First-principles data

Within PBEsol on r2SCAN+rVV10 geometries, a perovskite (SrHfO3)_8 cell with 1 O missing and Na occupying 2 of the Sr positions (unstressed, most stable arrangement identified, Pm space group, pseudo-cubic notation with a ≤ b ≤ c) (remark: not checked against measurements) is found to have a ⟨Z*_aa⟩ of Sr of 2.44 e, a mean Born charge of strontium in the b direction of 2.42 e, a mean Born effective charge Z*_cc of Sr of 2.51 e, a ⟨Z*_aa⟩ of Na of 1.12 e, a mean Born charge of sodium in the b direction of 1.20 e and a mean Born effective charge Z*_cc of Na of 1.17 e.